Calculated properties

The C–In complex (C_i–In_Si) in Si (silicon) (charge 0, spin 1/2, about Cs symmetry, nucleus: Si with 1 C at 1.83 Å, 3 Si at 2.33 to 2.48 Å and 1 In at 2.74 Å, 1.83 Å from the atom with the most spin) was studied in r²SCAN on HSE06 geometries (remark: sensitive to the k-mesh; rough, as it's sensitive to the k-mesh; the isotropic part lacks core polarization), where its ²⁹Si a_iso equals 36.1 MHz and its axial spin-dipolar term b of the ²⁹Si A-tensor (A∥ = a_iso + 2b) equals -1.32 MHz.